DFT results

With PET-OMat-S+D3(BJ) (machine-learned potential), we obtain for a free-standing 2D crystal of platinic oxide (PtO₂) [P6₃mc] (thickness 1 layer) a cleavage energy of 0.45 J m⁻². With r2SCAN meta-GGA, we obtain for the In₃NPSb (112̄0) surface [P3m1] (6.1 Å thick layer) an ionization potential (IP) of 4.80 eV. With SevenNet-l3i5 (machine-learned potential), we obtain for a neutral Mg-on-Zn antisite in MgZnO2 [P3m1] (36-atom cell, from the pure elements) a ΔE_f of -2.35 eV. With HSE06@PBE, we obtain for the (010) surface of Ta2O5 [Pmmn] (19.5 Å film) an ionization potential (IP) of 6.81 eV. With DFT (PBE), we obtain for a free-standing 2D crystal of ZrMoTeO₈ [P3m1] (thickness 1 layer) a calculated band gap of 3.27 eV. Calculations on the (111) surface of L12 AlFe3 [Pm-3m] (6.2 Å film) with DFT-LDA yield a density of states within about 0.2 eV of the Fermi energy of 1.074 states/eV per atom and a largest single-site spin moment (m_max) of 2.477 μB. Calculations on titanium trisulphide (TiS₃) [P2₁/m] with PET-MAD-S 1.6+D3(BJ) (machine-learned potential) yield a K_0 of 41 GPa. Calculations on the fcc copper (110) surface (5.0 Å thick layer) with DFT (PBE) (remark: doubtful) yield a density of states within about 0.2 eV of the Fermi energy of 0.347 states/eV per atom. With rev-vdW-DF2, we obtain for a sheet of GeBiSbTe4 [Pm] (2 layers) an average nearest-neighbor distance ⟨d_NN⟩ of 2.982 Å, a distance between the outermost atomic planes of 25.16 Å and an average layer-to-layer distance of 13.97 Å. With r2SCAN meta-GGA, we obtain for Ag3Pb [Fm-3m] a volume of 20.1 Å³/atom. With r2SCAN meta-GGA, we obtain for Zr₂GeSi₃O₁₂ [P2] (remark: doubtful: the cell and its end members may not have kept one structure) a ΔE_mix vs. P2 GeSiO₄ and P2 ZrSiO₄ of -31.12 meV per atom. With Stillinger-Weber (force field), we obtain for HgZnSeTe [R3m] a K_0 of 53 GPa. Calculations on the Pb₂SSe (112̄0) surface [R3̄m] (4.3 Å thick layer) with DFT-LDA yield an ionization potential (IP) of 5.09 eV. Calculations on the Cd₂SeTe (112̄0) surface [P3m1] (8.9 Å thick layer) with LAK yield a calculated E_g^dir of 2.005 eV. Calculations on the (11-20) surface of ZrMoP2 [P-6m2] (8.2 Å film) with DFT (PBEsol) yield an average nearest-neighbor distance ⟨d_NN⟩ of 2.437 Å, a separation of the film's two opposite outermost atomic planes of 6.515 Å and a shortest interatomic distance of 2.354 Å. Calculations on the t-hafnium(IV) oxide (100) surface (10.8 Å thick layer) with r2SCAN meta-GGA yield an ionization potential (IP) of 6.05 eV. Calculations on a free-standing 2D crystal of CoSBr [Pmmn] (thickness 1 layer) with WC yield a density of states within about 0.2 eV of the Fermi energy of 0.389 states/eV per atom. With DFT (PBE), we obtain for the L12 CuAu₃ (111) surface (4.6 Å thick layer) (remark: doubtful: it includes the strain energy of another functional's geometry) an E_surf of 0.94 J m⁻². Calculations on the point defect S_{Cl} in a sheet of yttrium monochloride (YCl) (x_S = 25%) with r2SCAN meta-GGA (remark: doubtful) yield a work function of 3.79 eV. Calculations on a sheet of HfSSe [P2/m] (1 layer) with DFT-LDA yield a calculated E_g^dir of 0.543 eV. With PET-OMat-S (machine-learned potential), we obtain for the SnGeSi (100) surface [Imm2] (H-capped slab of thickness 6.2 Å) a surface formation energy with respect to the bulk and H₂ molecules of 0.197 J m⁻². With MACE-MPA-0 (machine-learned potential), we obtain for the α-cristobalite-like carbon dioxide (001) surface [P4₁2₁2] (7.1 Å thick layer) an E_surf of -0.45 J m⁻². With revPBE+D3(BJ), we obtain for the (11-20) surface of InGaZnO4 [R3m] (5.0 Å film) an electron affinity of 4.43 eV. With r2SCAN+D3(BJ), we obtain for a free-standing 2D crystal of WMoTe₄ [Cm] (2-layer-thick film) an average nearest-neighbor distance ⟨d_NN⟩ of 2.721 Å, a distance between the outermost atomic planes of 10.71 Å and an average layer-to-layer distance of 7.109 Å. Calculations on the (10-10) surface of LiCl [P63mc] (13.6 Å film) with r2SCAN meta-GGA (remark: doubtful: it includes the strain energy of another functional's geometry) yield an E_surf of 0.25 J m⁻². Calculations on HfGeO4 [Cmmm] with DFT (PBEsol) yield an ε(0) of 20.3. With MACE-MPA-0 (machine-learned potential), we obtain for the HfTa₂C₃ (010) surface [Immm] (9.0 Å thick layer) an E_surf of 1.99 J m⁻². Calculations on the point defect Fᵢ[0] in Si₅GeN₈ [Pm] (simulation box of 28 atoms) with DFT (PBEsol) (remark: doubtful: the cell isn't fully relaxed) yield a total magnetization of the cell of 0.269 μB and a largest single-site spin moment (m_max) of 0.040 μB. With PET-MAD-S 1.6 (machine-learned potential), we obtain for the point defect In_{Rh} in rutile-type rhodium(IV) oxide (1-in-8 replacement) a substitutional energy of -0.64 eV. Calculations on the CoNi₃B₂ (110) surface [Fmm2] (7.3 Å thick layer) with DFT (PBE) yield a work function of 4.81 eV. With r2SCAN+D4, we obtain for anhydrous lithium hydroxide (LiOH) [P4/nmm] a calculated E_g^dir of 5.029 eV. With SevenNet-l3i5 (machine-learned potential), we obtain for the Mn₂FeSn (100) surface [Ama2] (6.3 Å thick layer) an E_surf of 1.11 J m⁻².